First-principles data

At the RPBE level, an adsorbed Ir monomer on Rh(111) stretched biaxially by 1.5% (remark: the same calculation in r2SCAN+rVV10 missed its lab check on metal adatoms; functionals disagree on its spin) shows an adsorption energy from the free atom (negative if bound) of -4.569 eV.

At the ωB97X-D3(BJ) level, the transition state of the gas-phase ligand exchange BCl3 + SiH2I2 → BCl2I + SiH2ClI (singlet path) shows a magnitude of the imaginary frequency of 126 cm-1 and a total Hirshfeld charge on the first reactant's atoms of -0.14 e.

According to transition-state theory on r2SCAN+rVV10, HfI4 adsorbed on methylated amorphous SiO2 (a model of SiOCH), with 2.8 Si-CH3 and 1.4 OH per nm² (1.45 nm² cell, gas at 10 Pa) (remark: not checked against measurements; one patch of a glass that a learned potential made; the slab may have a lower form) has a log10 of the equilibrium fractional coverage by the intact molecule, ignoring reactions (250 °C) of -6.1.

According to harmonic transition-state theory on RPBE//rev-vdW-DF2, the reaction AlH3(N(CH3)3)* → AlH2(N(CH3)3)* + H* on Al/Sc-terminated Al3Sc(111) precovered with 10.3 Sc per nm² (1.16 nm² cell) (remark: it may split as it lands; the saddle has no imaginary mode on a rigid slab; may be too fast, as any rise to the separated fragments isn't counted) has a log10 of the forward rate constant in s⁻¹ (200 °C) of 12.1, a log10 of the forward rate constant in s⁻¹ (300 °C) of 12.3 and a log10 of the forward rate constant in s⁻¹ (400 °C) of 12.4.